Computed values

crystal	symmetry	system	functional	CBM depth below vacuum [eV]
monoclinic Hf2 S6 Sn1	C2/m, #12	two-dimensional structure, 1-layer slab	r2SCAN+D3(BJ)	5.44
WMoN2	P3m1	(11-20) surface, 5.9 Å film	PBE	4.06